First-principles data

Within DFT (PBEsol), BaRhAgAs2 (I-4m2, no. 119) ((001) biaxial strain, ε = +3%) is found to have a volume of 22 Å3/atom.